First-principles data

At the DFT (LDA) level, Ca$_\text{i}^{×}$ in tetragonal intermetallic Ba$_{4}$Ca$_{5}$ (space group I4/mmm, #139) (27-atom cell) shows a D(E) averaged from about 0.4 eV below to about 0.4 eV above E$_{F}$ of 1.512 states/eV per atom.
According to DFT-PBEsol, rhombohedral intermetallic MnFe$_{2}$Ni(11$\bar{2}$0) surface (space group R$\bar{3}$m, #166) (3.6 Å film) (remark: doubtful) has an electron work function of 4.23 eV.
According to DFT-r2SCAN, Sn$_\text{Si}$ in hexagonal C$_{2}$SiTi$_{2}$W (space group P6$_{3}$/mmc, #194) (1 in 8) has a cell length a of 3.086 angstrom, a c lattice constant of 17.66 angstrom, an average of the 6 shortest interatomic distances from the doping site of 2.789 angstrom and a lattice volume change on a per-atom basis of 1.320 %.
According to HSEsol, a (100)-oriented surface of tetragonal europium rhodium germanide (EuRh$_{2}$Ge$_{2}$) (space group I4/mmm, #139) (8.2 Å film) (remark: doubtful: it includes the strain energy of another functional's geometry) has a γ$_{surf}$ of 1.61 J/m^2.
At the evGW@r2SCAN level, V$_\text{O}^{×}$ (site 3 of 4) in triclinic sodium titanium oxide (Na$_{4}$TiO$_{4}$) (space group P$\bar{1}$, #2) (36-atom cell) shows a calculated occupied-unoccupied gap of 3.668 eV.
According to r2SCAN+rVV10, tetragonal intermetallic VRuNiGa (space group I$\bar{4}$m2, #119) has a D(E) averaged from about 0.2 eV below to about 0.2 eV above E$_{F}$ of 0.565 states/eV per atom and a ⟨v$_{F}$⟩ of 1.736 10⁵ m/s.
According to DFT (LDA), Br substituting for O (site 3 of 4) in CaAl2O4 (space group P21/m) (1 in 16) (remark: doubtful: it includes the strain energy of another functional's geometry) has a substitution energy of 7.73 eV.
At the DFT-r2SCAN level, a (11$\bar{2}$0)-oriented surface of hexagonal hafnium zirconium titanium nitride (HfZr$_{2}$TiN$_{4}$) (space group P$\bar{6}$m2, #187) (7.7 Å film) shows a mean NN distance of 2.111 angstrom, a film thickness t from the outermost nuclear positions of 6.243 angstrom and a minimum interatomic distance of 1.984 angstrom.
According to DFT-r2SCAN, a neutral Ir-on-Ta antisite in Ta2IrAl3 (space group P63/mmc) (36-atom cell) has a D(E) averaged from about 0.4 eV below to about 0.4 eV above E$_{F}$ of 0.462 states/eV per atom.
According to DFT-r2SCAN, monoclinic copper rhodium selenide (Cu$_{2}$RhSe$_{4}$) (space group P2/m, #10) has a cell length a of 5.993 angstrom, a cell parameter along the b axis of 3.837 angstrom and a c lattice constant of 6.374 angstrom.
According to DFT-HSE06, P$_\text{S}$ (site 3 of 4) in triclinic RbS$_{2}$Sb (space group P$\bar{1}$, #2) (1 in 16) has a calculated maximum gap around the Fermi energy of 1.439 eV, a calculated occupied-unoccupied gap of 1.227 eV, a net spin magnetisation per cell of 1 Bohr magnetons and a max. atomic spin moment m$_{s}$ of 0.465 Bohr magnetons.
According to DFT (LDA), monoclinic intermetallic Pt$_{8}$GaCu$_{7}$ (space group P2/m, #10) (far pair) has a D(E) averaged from about 0.4 eV below to about 0.4 eV above E$_{F}$ of 0.490 states/eV per atom.